Ga7AlN6P2 (space group Pm)
functional: DFT-HSE06
computed largest energy gap near the Fermi level: 0.486 eV
computed occupied-unoccupied gap: 0.486 eV

Ru6 Ti5 Zn1 (space group C2/m), Mn-for-Ti substitution (site 2 of 3), 1 in 10
functional: DFT-PBEsol
density of electronic states g(E) within roughly 0.4 eV on either side of the Fermi level: 0.517 states/eV per atom
near-E_F spin polarization: 5.35 %
total magnetic moment per cell: 2.231 μ_B
maximum spin magnetic moment on a single atom: 2.563 μ_B

AgBC4N4 (space group P-43m), As substituting for C, 1 in 16
functional: DFT-r2SCAN
total magnetic moment per cell: 1 μ_B
maximum spin magnetic moment on a single atom: 0.158 μ_B

Ba2 Cr1 F1 O3 (space group P4/nmm), (100) face, 3.9 Å film
functional: DFT-HSE06
E_surf: 0.73 J m⁻²

V2Fe3S4 (space group Cm)
functional: DFT-PBEsol
heat of formation: -0.66 eV/atom

Mg3RhPt2 (space group P-3m1), (10-10) surface, 7.6 Å film
functional: DFT-HSE06
density of electronic states g(E) within roughly 0.2 eV on either side of the Fermi level: 0.286 states/eV per atom

Al16 Ir7 Ti6 (space group Fm3̄m)
functional: PET-MAD-S 1.6 (machine-learned potential)
heat of formation: -0.85 eV/atom

Al1 Co1 La1 (space group P2₁/c), (010) face, 8.8 Å film
functional: r2SCAN+rVV10
work function Φ: 3.31 eV

Sn3 Zn1 Zr5 (space group P6₃/mcm), Al-for-Zn substitution, 1 in 4
functional: DFT-r2SCAN
substitution energy: -0.19 eV

Hf3NbCN2 (space group Imm2), (010) surface, 9.0 Å film
functional: GAM
density of electronic states g(E) within roughly 0.2 eV on either side of the Fermi level: 0.537 states/eV per atom

TiSnSSe3 (space group P3m1), neutral Se-on-S antisite (next to 3 Ti), 36-atom cell, from the pure elements
functional: r2SCAN+D3(BJ)
E_form: 0.34 eV

Y2ZnSn (space group P21/m), (001) surface, 7.9 Å film
functional: SOGGA
work function Φ: 2.70 eV